First-principles data

the gas-phase ligand exchange SiH3N(CH3)2 + Al(C2H5)3 → SiH3CH2CH3 + Al(N(CH3)2)(C2H5)2
functional: r²SCAN-D4//ωB97X-D3(BJ)
remark: not checked against measurements
reaction enthalpy at 298 K: -55.6 kJ/mol

antipolar orthorhombic (Pbca) HfO2 where W fills 12.5% and charge-compensating vacancies fill 6.25% of the cation sites, zero stress, one Hf26W4O64 special quasirandom structure (SQS)
functional: HSE06 on r²SCAN+rVV10 geometries
remark: not checked against measurements
energy relative to the polar Pca21 phase: 19.2 meV per formula unit

zinc-blende SiGe (F-43m), N on Si's site, an ordered alloy, charge 0, spin 1/2, about Td symmetry, nucleus: N with 4 Ge at 2.11 to 2.13 Å, part of the defect, 2.11 Å from the atom with the most spin
functional: DD-PBE0 on HSE06 geometries
isotropic ¹⁴N hyperfine coupling a: 204 MHz
axial ¹⁴N hyperfine coupling b (A∥ = a + 2b): 0.00 MHz
quadrupole coupling eQVzz/h of ¹⁴N: 0.00 MHz
net spin on the atom (in its Voronoi cell): 0.085 electrons

CsCl-type IrAl(110) with an ordered adlayer of one O atom per primitive surface cell, (1×1) slab
functional: PBEsol + Boltzmann transport
remark: the same calculation in r2SCAN missed its lab check on pure metals; the layer's order was imposed; the layer has no moiré or disorder to scatter from
diffuseness 1 - p of electron scattering (share of drift momentum lost, 0 if specular): 0.346
added resistivity times thickness per surface of a thick film (averaged over current directions): 14.13 μΩ cm nm
added resistivity times thickness per surface of a thick film (current along [001]): 1.22 μΩ cm nm
added resistivity times thickness per surface of a thick film (current along [1-10]): 27.46 μΩ cm nm

the reaction MoO2Br* → MoO2* + Br* on Si-terminated hexagonal MoSi2(10-11)
functional: RPBE//rev-vdW-DF2
activation barrier from the adsorbed reactant: 0.69 eV

intermetallic Ba3Sn5 (Cmcm, no. 63), r²SCAN geometry, b < a < c setting
functional: r²SCAN + Boltzmann transport with a constant mean free path
remark: not checked against measurements
transverse orbital magnetoresistance Δρ/ρ (averaged over three axes, with field times mean free path at 100 T nm): 2.8 %
transverse orbital magnetoresistance Δρ/ρ (averaged over three axes, with field times mean free path at 1000 T nm): 77 %
longitudinal orbital magnetoresistance Δρ/ρ (averaged over three axes, with field times mean free path at 100 T nm): 1.5 %
longitudinal orbital magnetoresistance Δρ/ρ (averaged over three axes, with field times mean free path at 1000 T nm): 28 %

amorphous mixed oxide of indium, gallium and zinc in the atomic proportions 1:3:2, O atom (bonded to 2 Ga and 1 Zn; 2.60 Å from the defect) at an O vacancy holding two H (charge 0; as two H on metals; the missing O was bonded to 1 In, 1 Ga and 2 Zn; nearest metals Zn at 1.7 Å, Ga at 1.9 Å, Zn at 2.3 Å, In at 2.4 Å and Zn at 3.5 Å)
functional: r²SCAN
remark: not checked against measurements; a learned potential made the glass; with the core hole its sign may differ
initial-state O 1s binding-energy shift (relative to its element's mean in the defect-free film): 0.24 eV
initial-state O 1s binding-energy shift (relative to the same atom without the defect): 0.01 eV

wurtzite-structure GaN containing 4.17 at.% calcium and 2.08 at.% tantalum relative to total cations, zero stress, one Ga45Ca2TaN48 special quasirandom structure (SQS)
functional: r²SCAN+rVV10
volume per cation site: 23.18 Å³
c/a ratio: 1.622
mean internal parameter u: 0.3777

Σ5 (430)/(100)[001] asymmetric tilt grain boundary in diamond-cubic C
functional: r²SCAN
remark: not checked against measurements
work of separation to the crystal's plain, relaxed faces: 11.63 J/m²
work of cleaving the perfect crystal on the boundary's planes: 14.62 J/m²

gaseous Al(O2CH)2, name: bis(formato)aluminium
functional: binary-encounter-Bethe (BEB) theory on Hartree-Fock orbitals with an ωB97M-V threshold
remark: not checked against measurements
peak total electron-impact ionization cross section: 10.9 Å²
electron energy at the peak of the ionization cross section: 90 eV

wurtzite BeO with Zn on 41.7% of the cation sites, stress-free, one quasi-random Be28Zn20O48 cell
functional: r²SCAN+rVV10
volume per cation site: 17.33 Å³
c/a ratio: 1.620
mean internal parameter u: 0.3769

Sb_Pd defect 1.9 Å below the Pd(100) surface
functional: BEEF-vdW on rescaled rev-vdW-DF2 geometries
remark: the same calculation in rev-vdW-DF2 missed its lab check on pure metals
substitution energy (Sb taken from gaseous SbH3 minus 3/2 H2, Pd returned to solid Pd): -3.44 eV
segregation energy (from the like site 3.9 Å deep, negative if this site is favored): -0.07 eV

gaseous [VEt4]2
functional: PBE0-D3(BJ)
remark: a ground state's spin is unsure; a species has a lower, rearranged form
shortest V-C distance (centre to ligand): 2.011 Å
longest V-C distance (centre to ligand): 2.024 Å
intrinsic atomic orbital charge on the central V: 1.28 e
Bader charge on the central V: 1.69 e
distance between the two central atoms: 4.804 Å

the aqueous cleavage of the Ge-Ge bond of GeH2(GeH3)-GeH3 (a cluster model of germanium) by water (helped by H3PO4), 3 further explicit waters, etchant at 1 mol/L, direct path with no adduct
functional: LC-ωPBE-D3(BJ)/SMD//B3LYP-D4
remark: this method missed its lab check
Gibbs energy of the reactant complex relative to the separated reactants (25 °C): 23.1 kJ/mol
Gibbs energy of the first transition state relative to the separated reactants (Ge-O forms and Ge-Ge breaks, 25 °C): 190.3 kJ/mol
Gibbs energy of the intermediate relative to the separated reactants (with the bond broken and a new group on the center, 25 °C): 171.0 kJ/mol
Gibbs energy of the product complex relative to the separated reactants (25 °C): 43.8 kJ/mol

HfZrO4 (Pc), Pd migration by the interstitial mechanism, an ordered alloy, path: the lowest for long-range travel along one line, charge 0
functional: r²SCAN
remark: a rival form or path lies close; it may have changed its form; not checked against measurements
migration barrier at -2% biaxial strain in the (001) plane: 1.325 eV

gas-phase dissociative electron attachment e⁻ + SiMe3Et → SiMe3⁻ + C2H5
functional: B2GP-PLYP-D3(BJ)//ωB97X-D3(BJ)
remark: not checked against measurements
thermochemical threshold energy at 0 K: 2.91 eV

Fe on Se's site in free-standing monolayer 2H-MoSe2
functional: HSE
remark: a hybrid suits the metal reservoir poorly; not checked against measurements
formation energy when neutral (from bcc Fe and solid Se): 3.21 eV

TaN (tantalum nitride) (P-6m2, no. 187), WC-type crystal, [1-100] shear loading on (0001), cell otherwise free to relax
functional: r²SCAN
shear modulus (at small strain): 251 GPa

reaction TiBr4(g) + 3 Al(CH3)3(g) → Al3Ti(s) + 5/2 C2H6(g) + 4 CH3Br(g)
functional: RPBE//rev-vdW-DF2
remark: this method missed its lab check, putting depositions too far uphill
electronic reaction energy: 2.30 eV
reaction free energy with each gas at 1 bar (200 °C): 2.02 eV
reaction free energy with each gas at 1 bar (300 °C): 1.91 eV
reaction free energy with each gas at 1 bar (400 °C): 1.82 eV

gas-phase dissociation Hf(MeCp)2Me⁺ → Hf(MeCp)Me + MeCp⁺
functional: ωB97M-V//ωB97X-D3(BJ)
remark: not checked against measurements; spin-contaminated; a ground state's spin is unsure
dissociation energy at 0 K: 7.28 eV

gas-phase dissociation GeH2(PMe3)⁻ (in loosely held pieces) → GeH2⁻ + PMe3
functional: ωB97M-V//ωB97X-D3(BJ)
remark: not checked against measurements; the ion is at best metastable; a dipole-bound anion wouldn't show in this basis
dissociation energy at 0 K: 0.23 eV

amorphous mixed oxide of indium, gallium and zinc in the atomic proportions 10:1:1, O atom (bonded to 4 In; 3.70 Å from the defect) at interstitial H (charge -1; as a hydroxyl; nearest metals In at 2.4 Å, In at 2.5 Å, In at 2.6 Å, In at 2.7 Å and In at 2.9 Å)
functional: LAK on r²SCAN geometries
remark: such values missed their lab check; a learned potential made the glass; the structure isn't a minimum in HSE06; it may ionize in a larger cell; metals trap two of the electrons, and in HSE06 such forms are almost never as stable as charge +1; includes a lasting rearrangement of the glass
quadrupole coupling C_Q of ¹⁷O: 2.25 MHz

surface reaction CHCHCH_ads → C2H2_ads + CH_ads at the Al/Co-terminated (110) surface of CoAl
functional: RPBE//rev-vdW-DF2
activation barrier from the adsorbed reactant: 0.26 eV

a-Si3N4 surface bearing 4.3 NH2 groups and 4.3 NH groups per nm², trichloro(cyclopentadienyl)hafnium adsorbed, at a gas pressure of 10 Pa, in a 1.16 nm² simulation cell
functional: transition-state theory on rev-vdW-DF2//r²SCAN+rVV10
remark: not checked against measurements; one patch of a glass that a learned potential made; the slab has a lower form
log10 of the equilibrium fractional coverage by the intact molecule, ignoring reactions (250 °C): -4.6